Calculated properties

Ge4NiPt3Ti4 [P-43m] was studied in HSE06, where its calculated band gap equals 1.08 eV.

diamond (C) (+2.4% uniaxial deformation along [111], cell otherwise fixed) was studied in r²SCAN+D4, where its static ε_r equals 5.8. In the lab, unstrained C (diamond, Fd-3m) shows a static permittivity of 5.5.